ZnBe3Te4 (space group P-43m) | py-sc-fermi, on r2SCAN's energies with HSE06's band edges | log10 of the dissolved donor atoms per cm³ 18.5
monoclinic W$_{2}$Sr$_{3}$O$_{9}$ (space group C2/c) | py-sc-fermi, on r2SCAN's energies with HSE06's band edges (remark: or more) | log10 of the dissolved donor atoms per cm³ 20.9
trigonal ZnBaO$_{2}$ (space group P3$_{1}$21) | py-sc-fermi, on r2SCAN's energies with HSE06's band edges | log10 of the dissolved donor atoms per cm³ 18.0